r²SCAN predicts that an O atom (bonded to 1 Ga and 2 Zn; 3.17 Å from the defect) at interstitial H (charge +1; as a hydroxyl; nearest metals Ga at 2.4 Å, Zn at 2.4 Å, Ga at 3.0 Å, Zn at 3.1 Å and Zn at 3.5 Å) in amorphous Ga-Zn oxide (Ga:Zn = 1:1) (remark: such values missed their lab check; a learned potential made the glass) has a quadrupole coupling C_Q of ¹⁷O of 4.39 MHz and a field-gradient asymmetry η of 0.69.
HSE06 on r²SCAN geometries predicts that an O atom (bonded to 2 In and 1 Zn; 3.33 Å from the defect) at an O vacancy (charge +2; the missing O was bonded to 4 Zn; nearest metals Zn at 2.5 Å, Zn at 2.6 Å, Zn at 2.6 Å, Zn at 2.9 Å and Zn at 3.0 Å) in a-InGaZnO (In:Ga:Zn = 5:1:6) (remark: such values missed their lab check; a learned potential made the glass) has a quadrupole coupling C_Q of ¹⁷O of 5.12 MHz.
LAK on r²SCAN geometries gives an O atom (bonded to 1 In and 3 Zn at 2.01 to 2.13 Å) in a-InGaZnO (In:Ga:Zn = 3:1:1) (melt-quench model no. 8, without defects) (remark: such values missed their lab check; a learned potential made the glass) a quadrupole coupling C_Q of ¹⁷O of 3.34 MHz.
r²SCAN with semicore states predicts that an O atom (bonded to 3 Ga at 1.86 to 1.95 Å) in a-InGaZnO (In:Ga:Zn = 1:4:1) (melt-quench model no. 8, without defects) (remark: such values missed their lab check; a learned potential made the glass) has a quadrupole coupling C_Q of ¹⁷O of 6.09 MHz.
LAK on r²SCAN geometries predicts that an O atom (bonded to 2 In and 1 Zn; 1.75 Å from the defect) at interstitial H (charge +1; as a hydroxyl; nearest metals Zn at 2.4 Å, In at 2.6 Å, Zn at 2.7 Å, In at 2.7 Å and In at 2.8 Å) in a-In-Zn-O (cation ratio In:Zn = 5:1) (remark: such values missed their lab check; a learned potential made the glass) has a quadrupole coupling C_Q of ¹⁷O of -3.30 MHz.
r²SCAN with semicore states gives an O atom (bonded to 3 In and 1 Ga at 1.93 to 2.27 Å) in amorphous In-Ga-Zn oxide (In:Ga:Zn = 3:2:1) (defect-free, quenched sample 4) (remark: such values missed their lab check; a learned potential made the glass) a quadrupole coupling C_Q of ¹⁷O of 1.31 MHz.
LAK on r²SCAN geometries predicts that an O atom (bonded to 2 In and 1 Ga at 1.84 to 2.09 Å) in a-In-Ga-O (cation ratio In:Ga = 1:2) (melt-quench model no. 8, without defects) (remark: such values missed their lab check; a learned potential made the glass) has a quadrupole coupling C_Q of ¹⁷O of -4.47 MHz.
LAK on r²SCAN geometries predicts that an O atom (bonded to 2 In, 1 Ga and 1 Zn; 2.93 Å from the defect) at interstitial H (charge +1; as a hydroxyl; nearest metals Ga at 2.5 Å, In at 2.7 Å, In at 3.0 Å, Zn at 3.0 Å and Ga at 3.1 Å) in amorphous In-Ga-Zn oxide (In:Ga:Zn = 1:2:1) (remark: such values missed their lab check; a learned potential made the glass) has a quadrupole coupling C_Q of ¹⁷O of -2.05 MHz.
LAK on r²SCAN geometries gives an O atom (bonded to 3 In and 1 Zn; 2.68 Å from the defect) at interstitial H (charge -1; as H on metal; nearest metals In at 1.8 Å, Ga at 1.9 Å, Zn at 2.5 Å, Zn at 3.2 Å and In at 3.3 Å) in a-InGaZnO (In:Ga:Zn = 2:1:3) (remark: such values missed their lab check; a learned potential made the glass; usually not the lowest form at this charge; includes a lasting rearrangement of the glass; the sign means little, as η is near 1) a quadrupole coupling C_Q of ¹⁷O of -2.84 MHz.
HSE06 on r²SCAN geometries gives an O atom (bonded to 1 In, 1 Ga and 2 Zn; 3.27 Å from the defect) at an O vacancy (charge +2; the missing O was bonded to 1 In, 1 Ga and 1 Zn; nearest metals In at 2.3 Å, Zn at 2.7 Å, Zn at 2.7 Å, Ga at 3.2 Å and Ga at 3.4 Å) in a-InGaZnO (In:Ga:Zn = 4:2:3) (remark: such values missed their lab check; a learned potential made the glass; includes a lasting rearrangement of the glass) a quadrupole coupling C_Q of ¹⁷O of 1.41 MHz.
LAK on r²SCAN geometries predicts that an O atom (bonded to 1 Ga and 2 Zn; 3.63 Å from the defect) at interstitial H (charge +1; as a hydroxyl; nearest metals Ga at 2.2 Å, Zn at 2.3 Å, Zn at 2.3 Å, Zn at 2.7 Å and Zn at 2.8 Å) in a-InGaZnO (In:Ga:Zn = 1:3:6) (remark: such values missed their lab check; a learned potential made the glass; includes a lasting rearrangement of the glass) has a quadrupole coupling C_Q of ¹⁷O of 5.16 MHz.
r²SCAN with semicore states gives an O atom (bonded to 3 In and 1 Ga at 1.82 to 2.47 Å) in a-In-Ga-O (cation ratio In:Ga = 2:1) (melt-quench model no. 7, without defects) (remark: such values missed their lab check; a learned potential made the glass) a quadrupole coupling C_Q of ¹⁷O of -3.43 MHz.
r²SCAN with semicore states gives an O atom (bonded to 1 In and 2 Ga at 1.84 to 2.07 Å) in amorphous In-Ga oxide (In:Ga = 1:5) (defect-free, quenched sample 7) (remark: such values missed their lab check; a learned potential made the glass) a quadrupole coupling C_Q of ¹⁷O of 4.71 MHz.
LAK on r²SCAN geometries gives an O atom (bonded to 2 In and 3 Zn; to 1 In and 3 Zn without the defect; 3.10 Å from the defect) at interstitial H (charge -1; as a hydroxyl; nearest metals Zn at 2.2 Å, Zn at 2.4 Å, Zn at 2.5 Å, Zn at 2.5 Å and Zn at 2.6 Å) in a-In-Zn-O (cation ratio In:Zn = 1:3) (remark: such values missed their lab check; a learned potential made the glass; it may ionize in a larger cell; metals trap two of the electrons, and in HSE06 such forms are almost never as stable as charge +1) a quadrupole coupling C_Q of ¹⁷O of -2.39 MHz.
HSE06 on r²SCAN geometries gives an O atom (bonded to 3 Ga; to 3 Ga and 1 Zn without the defect; 2.09 Å from the defect) at an O vacancy (charge +2; the missing O was bonded to 3 Ga; nearest metals Ga at 1.8 Å, Ga at 2.4 Å, Ga at 2.6 Å, Ga at 2.9 Å and Ga at 3.3 Å) in a-Ga-Zn-O (cation ratio Ga:Zn = 5:1) (remark: such values missed their lab check; a learned potential made the glass; includes a lasting rearrangement of the glass) a quadrupole coupling C_Q of ¹⁷O of 6.23 MHz.
r²SCAN predicts that an O atom (bonded to 3 In and 1 Ga; 3.28 Å from the defect) at an O vacancy holding one H (charge +1; as H on metal; the missing O was bonded to 3 In and 1 Zn; nearest metals In at 1.8 Å, Zn at 2.0 Å, In at 2.2 Å, Ga at 3.5 Å and Zn at 3.7 Å) in a-InGaZnO (In:Ga:Zn = 2:1:2) (remark: such values missed their lab check; a learned potential made the glass; includes a lasting rearrangement of the glass; the sign means little, as η is near 1) has a quadrupole coupling C_Q of ¹⁷O of -3.78 MHz and a field-gradient asymmetry η of 0.91.